Simulation summary

In the lab, MgCN2 (R-3m) shows a formation enthalpy of -60.3 kcal/mol, or -0.654 eV/atom (298 K). With HSE06 hybrid DFT, we obtain for MgCN2 (R-3m) a formation energy per atom of -0.63 eV atom⁻¹.

Calculations on monoclinic CdSb₂S₃I₂ (C2/m) with r²SCAN+rVV10, averaged at 300 K yield a mean hole effective mass m_h* of 0.78 m0.

Calculations on monoclinic BaHgBO₃ (C2/m) with r²SCAN+rVV10 yield a lowest Γ-point optical vibrational wavenumber of 43 cm⁻¹ and a highest zone-centre vibrational frequency including the LO shift of 1345 cm⁻¹.

Calculations on rhombohedral K₃SbS₄ (R3c) with r2SCAN meta-GGA yield an ε(0) of 7.3.

Calculations on hexagonal lead beryllium oxide Pb₃BeO₄ (P6₃) with at 0 K, r²SCAN yield a largest component of the clamped Pockels tensor of 4.46 pm/V, a n³r^S in the optimum orientation of 52.8 pm/V and a maximum clamped EO figure of merit n³r/ε_r (ε_r in the field direction) of 2.79 pm/V.

With HSE06 hybrid DFT, we obtain for trigonal bismuth aluminum tungsten oxide BiAlWO₆ (P312) a formation energy per atom of -2.14 eV atom⁻¹.

With HSE06 hybrid DFT, we obtain for orthorhombic sodium beryllium iodide Na₂BeI₄ (Fddd) a theoretical band-gap energy of 4.56 eV.

With DD-r²SCANH with spin-orbit coupling, we obtain for Tl4MoO5 (C2) a theoretical band-gap energy of 2.79 eV.

Experimentally, BN (F-43m) has an electronic permittivity of 4.5 (zincblende). With r2SCAN meta-GGA, we obtain for cubic BN (F4̄3m) an optical dielectric constant of 4.45.

Calculations on hexagonal sodium strontium phosphide NaSrP (P6̄2m) with r2SCAN meta-GGA yield a V/N of 25.3 A^3/atom.

Calculations on trigonal Tb₈MgO₈Cl₁₀ (P3̄m1) with r2SCAN meta-GGA yield a formation energy per atom of -3.31 eV atom⁻¹.

With HSE06 hybrid DFT, we obtain for monoclinic magnesium hydride MgH₂ (C2/m) a net magnetization of 0.00 μ_B/atom.

Calculations on cubic intermetallic La₄Pb₃ (I4̄3d) with DFT (PBEsol) yield a PBEsol orientation-averaged coefficient of linear thermal expansion α at 300 K in the full quasiharmonic approximation of 11.2 10⁻⁶/K and a PBEsol percentage of the other modes' thermal expansion cancelled at 300 K by phonons that stiffen on expansion of 0.0 %.

With r²SCAN+rVV10, we obtain for orthorhombic TeO₂ (Pna2₁) a net magnetization of 0.00 μ_B/atom.

With HSE06+D3, we obtain for tetragonal zinc selenide ZnSe (P4/nmm) a net magnetization of 0.00 μ_B/atom.

Calculations on monoclinic NbO₂(ClO₂) (Pc) with r2SCAN meta-GGA yield an optical dielectric constant of 4.26.